r²SCAN gives W impurity at the Σ5 (210)[001] symmetric tilt grain boundary in face-centered cubic Ir (solute coverage of one atom per 0.83 nm²) (remark: not checked against measurements; the fracture surfaces are metastable) an E_seg^FS (substitutional site in bulk Ir → most stable site on either fracture surface, negative = bound) of -0.23 eV.